Formula  Space group  Theory  Calculated band gap [eV]
LaAgTe2  P-421m  HSE06 hybrid DFT  1.66